Calculated properties

low-cristobalite SiO₂(101) (single-silanol coverage: 4.9 nm⁻²), band of the symmetric B-O stretch of OH bonded to B (mixed with the Si-O stretch of O bonded to B and Si; motion of the slab's own bonds; one mode per cell) at the reacting site before the step B-O-H* + Hf(NMe2)4 → B-O-Hf(NMe2)3* + HNMe2 (earlier: BCl3 binds at O-H and loses Cl as HCl, then H2O replaces the grafted group's Cl with OH, releasing HCl (twice)), 1.6 nm² cell
functional: r2SCAN+rVV10
average interatomic distance in the bonds that stretch: 1.371 Å
longitudinal Cartesian force constant between the bonded atoms: 28.6 eV/Å²

hydroxylated monoclinic HfO₂(1̄11) surface (2.3 terminal OH/nm², 2.3 bridging OH/nm²), F atom (bonded to Hf of the surface; accepting an H bond from O) of reacted SiMe3F (split into C3H9Si (on O) and F (on Hf)), coverage 0.76 per nm²
functional: r2SCAN+rVV10
remark: other products may be lower
adsorbate–substrate bond distance d(F–Hf): 2.01 Å
H···A hydrogen-bond length (accepted from O): 1.53 Å
Δz above the uppermost heavy atom of the adsorbate-free surface: 0.4 Å